Relaxed structures from a DFT study of interstitial Cu near the interface of amorphous HfO2 on amorphous In3GaZn2O8

They can include metastable forms and reference structures, such as a clean host or a free molecule. Learned potentials proposed many of the starting structures, and made any amorphous part.

A periodic cell (CuGa10Hf40In30O160Zn20, charge +1), relaxed in r2SCAN:
261
Lattice="11 0 0 0 11 0 0 0 26.6804" pbc="T T T"
In 1.658 9.305 0.241
O 4.115 5.856 0.359
O 5.096 0.111 0.527
Ga 0.842 4.109 0.754
O 3.388 8.324 0.76
In 9.619 1.831 0.937
O 10.516 5.43 0.955
Zn 5.217 2.01 1.122
Cu 5.71 5.539 1.149
O 0.267 7.868 1.151
O 7.188 4.559 1.388
O 7.507 9.681 1.493
O 8.744 7.267 1.569
Zn 6.909 7.744 1.596
In 9.68 9.415 1.772
O 0.626 2.623 1.904
In 4.752 9.596 1.928
O 0.737 10.28 1.903
In 1.96 1.008 1.961
O 1.873 5.119 2.046
In 3.498 6.624 2.233
O 3.62 2.235 2.389
In 8.854 5.24 2.362
Ga 0.602 6.503 2.416
Zn 7.253 0.343 2.487
O 9.258 0.418 2.499
O 6.328 2.111 2.811
O 9.209 3.151 2.771
O 5.301 7.68 2.8
O 3.148 10.517 2.977
Zn 6.148 4.015 3.082
Zn 3.017 3.829 3.277
O 1.946 7.412 3.351
O 4.558 5.061 3.511
O 5.786 10.563 3.591
O 10.366 5.991 3.714
In 1.55 9.377 3.733
Zn 4.418 0.989 3.807
O 10.289 9.129 3.88
In 0.025 3.298 3.976
Zn 7.936 2.388 4.074
O 7.529 5.266 4.078
O 0.743 1.229 4.263
In 9.975 0.131 4.554
In 5.706 6.566 4.697
O 1.85 3.917 4.795
In 9.345 7.469 4.765
O 7.345 7.977 4.812
O 8.017 0.609 4.978
In 6.655 9.83 5.357
O 3.565 1.327 5.47
O 9.719 3.577 5.569
O 7.016 3.028 5.736
O 3.786 6.903 5.664
Ga 8 4.623 5.832
O 1.869 9.337 5.779
In 1.597 1.184 6.231
In 2.6 5.23 6.238
O 6.301 5.517 6.392
O 4.768 9.644 6.369
O 10.7 0.068 6.538
Ga 3.339 8.453 6.544
O 9.902 8.057 6.634
Ga 4.277 0.367 6.888
Zn 5.479 3.528 6.933
In 7.613 1.363 7.014
Zn 0.386 9.217 7.039
O 7.462 10.282 7.219
O 8.884 5.384 7.285
O 0.982 5.531 7.444
O 5.561 1.522 7.459
O 3.821 4.229 7.53
In 10.546 3.972 7.625
O 2.747 0.295 7.885
O 0.871 2.286 7.906
Ga 9.143 7.074 7.957
O 9.075 2.325 8.074
Zn 6.328 6.066 8.2
O 2.809 8.088 8.271
In 10.339 0.597 8.569
O 6.337 4.083 8.81
O 7.53 7.529 8.766
O 0.518 9.789 8.905
Zn 1.452 6.704 8.969
In 7.027 9.649 9.127
O 10.417 7.019 9.287
Zn 2.131 1.961 9.358
Zn 5.405 1.277 9.461
In 2.653 9.806 9.531
In 4.31 4.459 9.595
O 4.965 10.347 9.611
O 7.29 1.172 9.687
O 9.06 10.021 9.73
In 8.005 3.337 9.764
O 10.012 4.252 9.765
O 5.256 6.432 9.843
O 3.991 2.438 9.893
O 2.631 5.644 10.229
Ga 10.518 8.798 10.271
O 10.432 1.211 10.519
O 2.314 0.469 10.734
O 1.335 8.006 10.723
Ga 9.787 5.906 10.778
In 6.995 7.05 11.038
In 3.725 7.202 11.111
O 1.646 2.97 11.182
O 7.995 5.25 11.176
O 6.649 9.084 11.194
In 8.539 0.55 11.251
O 9.163 7.657 11.332
In 10.597 3.041 11.583
O 3.531 9.163 11.618
Ga 5.147 10.116 11.59
Zn 0.769 0.39 11.848
O 8.485 2.679 11.767
In 3.557 1.921 11.935
O 4.053 4.085 12.075
In 2.019 4.795 12.109
O 10.801 9.7 12.081
O 5.436 0.892 12.222
O 10.855 5.23 12.172
O 5.37 6.776 12.547
In 1.339 8.357 12.798
Zn 8.047 4.205 12.906
O 8.073 10.698 13.048
O 10.815 1.517 13.146
In 9.124 8.793 13.102
O 2.575 6.595 13.194
Ga 4.975 5.109 13.257
O 2.603 0.992 13.565
O 5.21 9.86 13.68
O 6.389 4.103 13.792
O 10.704 7.507 13.876
O 1.228 3.938 13.958
Zn 5.865 8.049 13.996
O 7.714 7.679 14.051
Hf 6.36 0.436 14.214
Zn 3.38 10.369 14.334
O 9.194 4.596 14.411
Hf 10.97 5.595 14.38
Zn 9.774 0.725 14.664
Hf 1.179 2.039 14.683
O 2.234 8.775 14.688
O 4.304 5.3 14.994
O 5.191 1.94 15.087
Hf 3.137 6.992 15.347
O 8.074 0.466 15.39
O 0.476 10.95 15.372
Zn 8.278 6.712 15.562
O 10.432 2.434 15.658
O 4.891 7.986 15.679
Hf 5.808 3.91 15.764
O 1.484 5.924 15.839
O 2.462 2.384 16.22
O 5.858 10.777 16.177
O 9.993 5.962 16.256
O 3.115 10.725 16.286
O 7.47 2.823 16.374
Hf 9.251 3.865 16.425
O 6.925 5.472 16.38
Hf 1.358 9.746 16.652
Hf 4.333 1.215 16.838
O 7.638 7.962 17.037
Hf 5.813 8.954 17.201
Hf 7.782 0.935 17.311
O 4.644 3.434 17.345
O 2.514 7.838 17.302
O 10.802 8.302 17.363
O 0.139 4.127 17.587
O 9.476 10.697 17.642
Hf 0.638 6.429 17.653
Hf 2.025 3.333 17.899
O 9.247 2.1 18.213
O 8.616 4.663 18.209
O 5.937 1.293 18.305
Hf 7.066 6.036 18.344
Hf 9.04 8.822 18.319
O 5.302 7.408 18.429
O 4.491 9.923 18.53
O 7.226 10.045 18.527
O 1.293 10.678 18.465
O 3.361 1.895 18.668
O 2.182 5.197 18.72
O 0.9 2.149 19.11
Hf 10.487 0.577 19.2
Hf 3.577 8.167 19.326
Hf 5.231 3.017 19.42
Hf 10.046 3.691 19.414
O 5.978 4.838 19.365
O 10.671 5.882 19.501
O 8.341 7.207 19.483
O 1.465 7.729 19.735
O 10.006 9.498 19.986
Hf 5.913 10.729 20.038
Hf 2.497 0.686 20.074
O 6.825 2.444 20.48
Hf 1.514 5.786 20.63
O 3.613 6.614 20.638
O 4.514 1.062 20.721
O 9.818 1.945 20.66
O 8.711 4.519 20.722
O 2.718 9.717 20.722
O 5.102 9.081 20.931
O 0.629 0.196 20.995
O 0.468 3.998 21.041
O 4.266 3.711 21.112
Hf 9.287 6.359 21.126
Hf 0.697 9.086 21.171
O 7.341 10.69 21.404
O 2.287 1.933 21.707
O 0.092 6.986 21.884
Hf 7.489 3.486 21.962
Hf 0.286 2.136 22.058
O 7.995 7.602 22.086
Hf 4.387 5.516 22.166
O 6.392 5.203 22.401
O 2.259 5.659 22.525
Hf 4.135 2.164 22.618
Hf 3.904 9.169 22.573
Hf 8.195 9.51 22.649
O 1.956 8.583 22.816
O 10.214 9.389 22.779
O 4.178 0.066 23.117
O 8.848 5.378 23.085
O 6.202 2.362 23.227
O 8.966 2.584 23.162
O 4.801 7.395 23.286
O 4.027 4.075 23.584
O 0.605 0.68 23.725
O 0.486 3.252 23.799
Hf 7.223 6.591 23.79
Hf 1.329 6.892 23.802
O 8.628 10.89 24.225
O 7.265 8.641 24.28
Hf 9.79 4.181 24.461
Hf 7.567 1.65 24.583
O 3.219 1.887 24.557
Hf 10.522 10.242 24.661
O 6.144 0.179 24.888
O 10.903 5.927 24.904
O 3.727 9.257 24.868
O 5.704 5.812 25.049
O 2.798 6.344 25.024
O 0.583 8.508 25.233
Hf 4.144 0.181 25.268
Hf 1.185 1.9 25.276
O 8.143 3.419 25.371
Hf 3.847 4.324 25.528
O 8.337 6.228 25.508
Hf 4.444 7.457 25.568
Zn 6.88 4.561 26.095
Hf 7.288 9.926 26.074
O 10.843 0.554 26.192
O 10.62 3.145 26.2
O 9.274 9.131 26.201
O 5.274 3.16 26.274
O 2.17 3.555 26.279
Hf 9.954 7.093 26.342
O 2.393 0.353 26.498
O 7.946 0.966 26.583
O 5.959 8.404 26.611

A periodic cell (CuGa10Hf40In30O160Zn20, charge +2, net moment 1 μB), relaxed in r2SCAN:
261
Lattice="11 0 0 0 11 0 0 0 26.6804" pbc="T T T"
In 1.681 9.303 0.238
O 4.588 5.879 0.381
O 5.133 10.987 0.494
Ga 0.842 4.12 0.713
Cu 6.625 6.669 0.687
O 3.404 8.278 0.697
In 9.607 1.873 0.92
O 10.511 5.452 0.918
Zn 5.073 1.845 1.092
O 0.188 7.896 1.181
O 7.039 4.948 1.321
O 8.489 7.21 1.508
O 7.552 9.724 1.525
In 9.743 9.518 1.711
O 0.601 2.688 1.93
O 1.964 5.137 1.901
In 4.697 9.549 1.929
O 0.759 10.271 1.905
In 1.881 1.026 2.035
In 3.637 6.553 2.099
Zn 7.252 0.453 2.358
O 3.594 2.206 2.426
In 8.852 5.245 2.354
Ga 0.694 6.5 2.364
O 9.281 0.475 2.486
Zn 5.862 4.047 2.514
O 6.385 2.222 2.587
Zn 7.203 8.202 2.652
O 9.128 3.2 2.76
O 5.287 7.707 2.883
O 3.111 10.484 2.986
O 2.072 7.409 3.221
Zn 2.989 3.847 3.265
O 4.585 5.058 3.448
O 5.783 10.652 3.514
O 10.489 5.948 3.637
In 1.522 9.3 3.734
O 10.242 9.098 3.847
Zn 4.3 0.904 3.851
Zn 7.768 2.479 4.019
In 10.979 3.362 3.994
O 7.86 5.663 4.242
O 0.698 1.263 4.256
In 9.929 0.129 4.54
O 7.353 8.198 4.603
In 5.664 6.55 4.717
In 9.334 7.349 4.74
O 1.834 3.992 4.754
O 7.982 0.707 4.945
In 6.612 9.973 5.351
O 3.508 1.343 5.497
O 9.754 3.663 5.619
O 7.018 3.128 5.711
O 3.764 6.908 5.669
O 1.821 9.299 5.775
Ga 8.058 4.681 5.872
In 1.542 1.148 6.24
In 2.57 5.243 6.253
O 4.731 9.688 6.328
O 6.329 5.596 6.392
O 10.65 0.049 6.523
Ga 3.323 8.467 6.547
O 9.851 7.994 6.598
Ga 4.246 0.398 6.923
Zn 5.479 3.568 6.923
In 7.617 1.429 6.999
Zn 0.317 9.188 7.024
O 7.46 10.335 7.201
O 5.559 1.554 7.422
O 8.834 5.341 7.43
O 3.828 4.266 7.522
O 0.968 5.551 7.468
In 10.557 3.979 7.677
O 2.711 0.276 7.89
O 0.857 2.272 7.91
Ga 9.128 7.063 7.985
O 9.08 2.339 8.081
Zn 6.325 6.075 8.227
O 2.816 8.092 8.272
In 10.311 0.588 8.578
O 6.325 4.088 8.799
O 7.516 7.563 8.764
O 0.488 9.775 8.881
Zn 1.452 6.723 8.992
In 7.016 9.675 9.113
O 10.41 7.032 9.303
Zn 2.109 1.953 9.372
Zn 5.408 1.306 9.453
In 2.627 9.794 9.544
In 4.298 4.465 9.601
O 4.965 10.374 9.586
O 7.287 1.202 9.677
O 9.044 10.034 9.731
In 8.005 3.369 9.768
O 10.03 4.252 9.801
O 3.975 2.441 9.88
O 5.256 6.428 9.861
O 2.626 5.656 10.242
Ga 10.502 8.808 10.28
O 10.425 1.21 10.526
O 2.302 0.465 10.738
O 1.332 8.033 10.723
Ga 9.79 5.914 10.799
In 6.998 7.07 11.046
In 3.736 7.201 11.135
O 1.645 2.97 11.193
O 7.993 5.262 11.173
O 6.641 9.101 11.182
In 8.52 0.568 11.253
O 9.157 7.668 11.347
In 10.595 3.04 11.599
O 3.536 9.169 11.605
Ga 5.143 10.13 11.577
O 8.48 2.692 11.769
Zn 0.761 0.393 11.861
In 3.554 1.922 11.935
O 4.055 4.088 12.072
In 2.019 4.796 12.12
O 10.796 9.703 12.09
O 5.432 0.897 12.218
O 10.858 5.241 12.191
O 5.38 6.777 12.56
In 1.332 8.357 12.806
Zn 8.05 4.214 12.911
O 8.062 10.706 13.045
In 9.123 8.806 13.12
O 10.811 1.521 13.159
O 2.583 6.603 13.197
Ga 4.981 5.106 13.26
O 2.6 0.994 13.57
O 5.203 9.863 13.681
O 6.392 4.096 13.795
O 10.704 7.511 13.892
O 1.23 3.942 13.969
Zn 5.866 8.057 14.004
O 7.715 7.693 14.068
Hf 6.361 0.428 14.217
Zn 3.376 10.37 14.339
O 9.189 4.606 14.422
Hf 10.969 5.597 14.394
Zn 9.773 0.734 14.678
Hf 1.181 2.042 14.691
O 2.232 8.772 14.701
O 4.31 5.295 14.998
O 5.194 1.934 15.089
O 8.078 0.439 15.399
Hf 3.143 6.985 15.351
O 0.478 10.955 15.384
Zn 8.281 6.707 15.566
O 10.431 2.439 15.669
O 4.892 7.982 15.687
Hf 5.814 3.899 15.765
O 1.488 5.924 15.851
O 2.465 2.381 16.229
O 5.858 10.767 16.185
O 9.995 5.957 16.275
O 3.115 10.719 16.298
O 7.476 2.805 16.38
Hf 9.245 3.865 16.434
O 6.945 5.45 16.391
Hf 1.357 9.742 16.652
Hf 4.337 1.21 16.837
O 7.638 7.945 17.052
Hf 5.817 8.943 17.21
Hf 7.787 0.92 17.317
O 2.526 7.823 17.323
O 4.657 3.423 17.353
O 10.811 8.291 17.375
O 0.141 4.12 17.603
Hf 0.644 6.42 17.666
O 9.484 10.68 17.654
Hf 2.022 3.321 17.911
O 9.248 2.079 18.237
O 8.62 4.642 18.232
O 5.937 1.279 18.31
Hf 9.046 8.805 18.325
Hf 7.067 6.018 18.354
O 5.302 7.382 18.431
O 7.232 10.034 18.534
O 1.298 10.662 18.476
O 4.493 9.897 18.55
O 3.363 1.887 18.675
O 2.19 5.182 18.741
O 0.898 2.133 19.123
Hf 10.489 0.557 19.215
Hf 3.575 8.135 19.309
Hf 5.229 2.996 19.419
Hf 10.053 3.669 19.424
O 5.985 4.814 19.385
O 10.681 5.865 19.524
O 8.349 7.184 19.491
O 1.463 7.705 19.75
O 10.011 9.473 20
Hf 5.928 10.72 20.044
Hf 2.505 0.657 20.067
O 6.819 2.406 20.488
Hf 1.526 5.767 20.65
O 4.517 1.044 20.724
O 9.825 1.928 20.688
O 8.731 4.495 20.75
O 3.616 6.603 20.667
O 2.73 9.685 20.73
O 5.138 9.066 20.947
O 0.642 0.172 21.004
O 4.269 3.689 21.134
O 0.49 3.98 21.053
Hf 9.304 6.343 21.124
Hf 0.701 9.066 21.18
O 7.362 10.689 21.407
O 2.3 1.909 21.705
O 0.107 6.958 21.919
Hf 7.485 3.457 21.954
Hf 0.312 2.123 22.057
O 8.018 7.596 22.089
Hf 4.404 5.479 22.17
O 6.412 5.19 22.372
Hf 3.91 9.149 22.542
Hf 4.139 2.141 22.622
O 2.281 5.634 22.567
Hf 8.191 9.503 22.657
O 1.956 8.563 22.834
O 10.212 9.374 22.797
O 4.209 0.036 23.104
O 8.864 5.367 23.104
O 8.938 2.581 23.208
O 6.202 2.353 23.254
O 4.766 7.367 23.297
O 4.044 4.056 23.638
O 0.608 0.661 23.732
O 0.469 3.231 23.808
Hf 7.259 6.564 23.77
Hf 1.353 6.871 23.809
O 8.627 10.879 24.243
O 7.234 8.632 24.284
O 3.191 1.823 24.521
Hf 9.773 4.16 24.476
Hf 7.57 1.641 24.599
Hf 10.522 10.233 24.662
O 6.15 0.165 24.897
O 10.911 5.917 24.894
O 3.73 9.236 24.857
O 5.757 5.764 24.984
O 2.813 6.315 25.145
Hf 4.142 0.151 25.233
Hf 1.203 1.88 25.272
O 0.583 8.488 25.256
O 8.126 3.417 25.444
O 8.343 6.283 25.508
Hf 4.481 7.447 25.502
Hf 3.857 4.391 25.567
Hf 7.275 9.892 26.086
O 10.855 0.543 26.211
O 10.628 3.14 26.202
Zn 6.707 4.399 26.155
O 9.272 9.139 26.21
O 5.196 3.115 26.348
O 2.185 3.549 26.252
Hf 9.977 7.094 26.313
O 2.424 0.349 26.528
O 7.936 0.945 26.61
O 6.01 8.317 26.64

A periodic cell (CuGa10Hf40In30O160Zn20, charge +2, net moment 1 μB), relaxed in r2SCAN:
261
Lattice="11 0 0 0 11 0 0 0 26.6804" pbc="T T T"
O 5.939 8.379 0.029
Cu 7.118 6.781 0.137
In 1.649 9.327 0.217
O 4.265 5.644 0.283
O 5.05 0.004 0.498
O 3.346 8.22 0.654
Ga 0.729 4.093 0.764
In 9.538 1.844 0.921
O 10.479 5.47 0.914
Zn 4.99 1.84 1.143
O 0.24 7.889 1.179
O 6.983 5.047 1.32
O 8.544 7.267 1.451
O 7.522 9.725 1.497
In 9.686 9.494 1.687
O 0.483 2.641 1.932
In 4.665 9.496 1.876
O 0.697 10.266 1.883
O 1.873 5.054 1.985
In 1.792 1.016 2.11
In 3.61 6.463 2.054
In 8.796 5.26 2.323
Zn 7.195 0.433 2.36
Ga 0.673 6.478 2.386
O 9.226 0.46 2.485
O 3.512 2.174 2.453
Zn 5.875 4.088 2.513
Zn 7.098 8.112 2.511
O 6.342 2.23 2.57
O 9.067 3.214 2.765
O 5.218 7.656 2.851
O 3.065 10.432 2.944
O 2.076 7.362 3.217
Zn 2.956 3.814 3.321
O 4.544 5.02 3.463
O 5.734 10.624 3.487
O 10.43 5.952 3.629
In 1.49 9.246 3.708
Zn 4.244 0.838 3.837
O 10.221 9.087 3.828
Zn 7.716 2.473 4.01
In 10.925 3.374 3.987
O 0.671 1.254 4.235
O 7.817 5.653 4.23
In 9.899 0.115 4.521
O 7.308 8.196 4.506
In 5.63 6.54 4.695
In 9.27 7.361 4.716
O 1.786 3.929 4.811
O 7.948 0.697 4.934
In 6.587 9.95 5.316
O 3.48 1.326 5.479
O 9.727 3.666 5.626
O 6.997 3.123 5.715
O 3.742 6.889 5.675
O 1.792 9.272 5.755
Ga 8.032 4.682 5.867
In 1.519 1.171 6.224
In 2.551 5.23 6.26
O 4.705 9.679 6.305
O 6.309 5.604 6.384
O 10.632 0.057 6.504
Ga 3.298 8.456 6.531
O 9.812 7.997 6.577
Ga 4.224 0.387 6.905
Zn 5.463 3.562 6.918
In 7.597 1.413 6.988
Zn 0.288 9.188 7
O 7.427 10.315 7.178
O 5.536 1.542 7.41
O 8.809 5.336 7.433
O 3.811 4.249 7.525
O 0.954 5.551 7.476
In 10.541 3.979 7.668
O 2.693 0.282 7.883
O 0.842 2.271 7.911
Ga 9.12 7.06 7.974
O 9.063 2.329 8.072
Zn 6.323 6.072 8.22
O 2.814 8.091 8.267
In 10.306 0.59 8.566
O 6.317 4.085 8.793
O 7.512 7.559 8.765
O 0.476 9.773 8.861
Zn 1.453 6.729 8.99
In 7.004 9.668 9.099
O 10.405 7.034 9.292
Zn 5.393 1.292 9.434
Zn 2.114 1.946 9.36
In 2.619 9.791 9.534
In 4.298 4.462 9.598
O 4.948 10.364 9.589
O 7.272 1.198 9.664
O 9.035 10.033 9.718
In 8 3.366 9.757
O 10.028 4.247 9.793
O 3.974 2.438 9.881
O 5.265 6.422 9.868
O 2.634 5.664 10.241
Ga 10.499 8.809 10.268
O 10.42 1.206 10.519
O 2.306 0.46 10.739
O 1.331 8.046 10.71
Ga 9.796 5.915 10.788
In 7.008 7.074 11.045
In 3.754 7.203 11.138
In 8.505 0.564 11.233
O 1.653 2.967 11.192
O 8.001 5.263 11.167
O 6.638 9.102 11.17
O 9.164 7.669 11.344
In 10.601 3.038 11.583
O 3.532 9.166 11.626
Ga 5.142 10.126 11.58
Zn 0.756 0.396 11.842
O 8.485 2.688 11.76
In 3.566 1.917 11.933
O 4.071 4.089 12.07
In 2.034 4.796 12.11
O 10.802 9.709 12.085
O 5.443 0.889 12.223
O 10.872 5.243 12.177
O 5.4 6.787 12.572
In 1.365 8.383 12.796
Zn 8.074 4.216 12.9
O 8.064 10.703 13.028
In 9.14 8.809 13.114
O 10.848 1.53 13.16
O 2.605 6.613 13.189
Ga 5.004 5.107 13.251
O 2.65 1.007 13.598
O 5.225 9.858 13.692
O 6.419 4.106 13.789
O 10.732 7.525 13.876
O 1.26 3.956 13.967
Zn 5.884 8.054 14.042
O 7.736 7.699 14.072
Hf 6.394 0.411 14.217
O 9.221 4.609 14.406
Hf 10.995 5.611 14.371
Zn 3.412 10.377 14.376
Zn 9.82 0.743 14.677
Hf 1.219 2.057 14.689
O 2.257 8.788 14.706
O 4.348 5.302 14.996
O 5.234 1.938 15.086
Hf 3.185 6.995 15.332
O 8.132 0.395 15.39
O 0.546 10.992 15.394
Zn 8.302 6.724 15.572
O 10.461 2.442 15.674
O 4.916 8.005 15.731
Hf 5.856 3.903 15.755
O 1.519 5.945 15.826
O 2.511 2.38 16.236
O 5.891 10.763 16.198
O 7.523 2.792 16.346
O 10.021 5.96 16.258
Hf 9.273 3.874 16.417
O 6.995 5.437 16.394
O 3.189 10.689 16.363
Hf 1.38 9.753 16.662
Hf 4.385 1.226 16.826
O 7.671 7.947 17.062
Hf 7.862 0.91 17.3
O 2.555 7.82 17.312
O 10.857 8.28 17.33
Hf 5.876 8.964 17.281
O 4.711 3.444 17.37
O 0.178 4.128 17.59
Hf 0.649 6.395 17.633
O 9.59 10.68 17.646
Hf 2.045 3.299 17.922
O 8.663 4.633 18.222
O 5.99 1.3 18.286
O 9.262 2.058 18.279
Hf 9.111 8.812 18.313
Hf 7.101 6.002 18.365
O 5.33 7.319 18.41
O 7.314 10.072 18.509
O 1.412 10.616 18.511
O 3.41 1.872 18.686
O 2.237 5.191 18.716
O 4.658 9.81 18.776
O 0.908 2.103 19.073
Hf 3.537 8.083 19.191
Hf 10.54 0.525 19.267
Hf 5.242 2.987 19.415
Hf 10.094 3.659 19.421
O 6.117 4.756 19.476
O 10.709 5.869 19.508
O 8.375 7.182 19.47
O 1.498 7.715 19.756
O 10.166 9.401 19.932
Hf 2.638 0.572 20.084
Hf 6.246 10.99 20.142
O 6.834 2.241 20.474
Hf 1.561 5.764 20.613
O 3.722 6.677 20.64
O 9.921 1.939 20.712
O 4.584 1.069 20.767
O 8.762 4.484 20.754
O 2.988 9.602 20.778
O 0.766 0.122 21.01
O 0.553 3.99 21.012
O 7.994 10.869 21.049
O 4.321 3.713 21.13
Hf 9.337 6.359 21.119
Hf 0.756 9.044 21.221
O 2.345 1.937 21.639
O 5.849 9.595 21.683
Hf 7.471 3.438 21.903
O 0.154 6.959 21.895
O 8.021 7.633 22.036
Hf 0.393 2.132 22.054
Hf 4.443 5.524 22.158
O 6.449 5.167 22.461
O 2.331 5.62 22.495
Hf 7.974 9.584 22.516
Hf 4.119 2.209 22.647
Hf 4.056 9.208 22.647
O 10.114 9.354 22.733
O 2.027 8.566 22.857
O 8.945 5.462 23.067
O 4.002 0.133 23.164
O 6.173 2.307 23.175
O 8.85 2.656 23.205
O 4.859 7.306 23.321
O 4.142 4.131 23.65
O 0.572 0.65 23.698
Hf 7.312 6.623 23.726
O 0.4 3.23 23.803
Hf 1.38 6.861 23.75
O 8.538 10.918 24.135
O 7.226 8.633 24.31
Hf 9.706 4.213 24.491
Hf 7.511 1.677 24.594
O 3.145 1.983 24.576
Hf 10.415 10.21 24.559
O 3.846 9.24 24.838
O 6.085 0.191 24.876
O 10.997 5.884 24.897
O 2.824 6.277 25.012
O 0.563 8.484 25.217
Hf 4.079 0.216 25.251
Hf 1.078 1.854 25.281
O 6.027 6.019 25.282
O 7.998 3.5 25.394
O 8.512 6.283 25.44
Hf 3.664 4.237 25.574
Hf 4.454 7.383 25.571
Hf 7.219 9.9 26.052
O 10.754 0.523 26.158
O 10.505 3.133 26.198
O 9.251 9.146 26.162
O 5.105 3.012 26.303
O 2.025 3.47 26.318
Zn 6.553 4.298 26.286
Hf 10.124 7.138 26.267
O 2.342 0.336 26.471
O 7.882 0.959 26.573
